Compound  Symmetry  Case  Method  Remark  Result
α-aluminum(III) oxide  R3̄c  Al interstitial (Alᵢ), net spin 0 μB at charge -1 and 1 μB at charge -2, in a metastable form at charge -1  DD-r²SCAN + one-dimensional multiphonon theory with HSE06 coupling  a lower electronic state was found; from an extrapolated curve; other routes probably dominate; such values missed their lab check badly, and real capture can be far faster  direct multiphonon electron capture cross-section at 300 K, charge state -1 9.6e-21 cm²
amorphous GaZnO_x (Ga/Zn = 1/2)  -  Zn atom (bonded to 5 O at 1.94 to 2.19 Å), defect-free, quenched sample 3  r²SCAN with semicore states  such values missed their lab check; a learned potential made the glass  ⁶⁷Zn quadrupole coupling constant (C_Q) 26.2 MHz
o-hafnium(IV) oxide  Pca2₁  O-site F neighboring O-site N (F_O–N_O), charge +1, spin 1/2, on the O site with 3 Hf at a mean 2.10 Å and the O site with 3 Hf at a mean 2.10 Å, about C1 symmetry, nucleus: F with 3 Hf at 2.13 to 2.34 Å, part of the defect, 2.86 Å from the atom with the most spin  PBEsol on HSE06 geometries  the electron may be partly the host's own; in a test radical the isotropic part was over 25% off the all-electron value  ¹⁹F isotropic hyperfine interaction A_iso -7.34 MHz; axial component b of the fluorine-19 hyperfine interaction (A∥ = a_iso + 2b) 1.68 MHz
bare zinc-blende ZnS(110)  -  surface Zn atom (bonded to 3 S, and to Cl of the adsorbate; 0.3 Å below the adsorbate-free surface's top heavy atom) beside intact adsorbed SiMe3Cl, coverage 0.82 per nm²  PBEsol ΔSCF on r²SCAN+rVV10 geometries  its lab check passed, but had no case like this  ΔE_B(Zn 2p3/2) relative to the substrate line 0.06 eV